First-principles data

r2SCAN predicts that the (10-10) surface of LaRuZn [P-62m] (6.0 Å film) has a work function Φ of 2.78 eV.
LDA gives SrMgSi (100) [Pnma] (t_film = 3.9 Å) a work function Φ of 3.25 eV.
BEEF-vdW predicts that CrRu2 (001) [C2/m] (t_film = 12.0 Å) has a work function Φ of 4.98 eV.
PBEsol predicts that the (100) surface of Au5Ag4 [I4/mmm] (13.0 Å film) has a work function Φ of 4.79 eV.
r2SCAN+rVV10 gives Mo3Ag (010) [Cmmm] (t_film = 6.5 Å) a work function Φ of 4.69 eV.
r2SCAN+SOC predicts that iodine substituting for tellurium (I_Te) (next to 3 Ge and 3 Sc) in a sheet of ScGeTe3 (1-in-12 replacement) has a work function Φ of 5.46 eV.
LDA predicts that RuCuAl4 (101) [P4/mmm] (t_film = 10.0 Å) has a work function Φ of 4.47 eV.
LDA gives Sc4RhPd3 (110) [P4/mmm] (t_film = 11.3 Å) a work function Φ of 3.43 eV.